We ran r²SCAN+U on triclinic MnCuFrF6 [P-1] and found that its calculated E_gap is 1.18 eV.

When In7IrTaO8 [F-43m] is calculated with r2SCAN, the calculated E_gap is 0.05 eV.